Calculated properties

sodium strontium gallium arsenide (Na3Sr3GaAs4) (space group P63mc) by hybrid DFT (HSE06) -> calculated least direct gap 1.07 eV, calculated band gap with spin-orbit coupling 1.03 eV
sodium silver carbide (NaAgC2) (space group P4/mmm) by hybrid DFT (HSE06) -> calculated least direct gap 2.69 eV, calculated band gap with spin-orbit coupling 1.91 eV
KBeInCl4 (space group P21/m) by hybrid DFT (HSE06) -> calculated least direct gap 4.90 eV, calculated band gap with spin-orbit coupling 4.74 eV
thallium holmium bismuth telluride (Tl3Ho2BiTe6) (space group C2/m) by hybrid DFT (HSE06) (remark: 4f levels left out) -> calculated least direct gap 1.30 eV
Cs2SnI2Cl4 (space group I4/mmm) by hybrid DFT (HSE06) -> calculated least direct gap 2.18 eV, calculated band gap with spin-orbit coupling 1.94 eV, calculated least direct gap with spin-orbit coupling 1.94 eV
yttrium bismuth oxide (Y3Bi5O12) (space group I-43m) by hybrid DFT (HSE06) -> calculated least direct gap 3.89 eV, calculated band gap with spin-orbit coupling 3.80 eV, calculated least direct gap with spin-orbit coupling 3.81 eV
Sr2Cu(HSeO3)2(SeO3)2 (space group P-1) by r2SCAN+U -> calculated least direct gap 2.58 eV
C12H10CdCl2N6S2 (space group P2/c) by hybrid DFT (HSE06) -> calculated least direct gap 1.44 eV, calculated band gap with spin-orbit coupling 1.14 eV